According to rVV10, Sb3GaS4Te2 (space group Cm) has a formation energy of -0.3 eV per atom.

At the PET-OMat-S+D3(BJ) (machine-learned potential) level, tetragonal Ga2Al3Sb5 (space group I-4m2) shows a formation energy of -0.1 eV per atom.

At the r²SCAN level, rhombohedral Hf2Nb3Pt (space group R-3m) shows a volume of 19 Å³ per atom.

At the DD-r²SCANH level, B4 MgSe shows a theoretical band gap of 4.5 eV. As measured, MgSe (zinc blende, F-43m) has a band gap of 4.05 eV (300 K).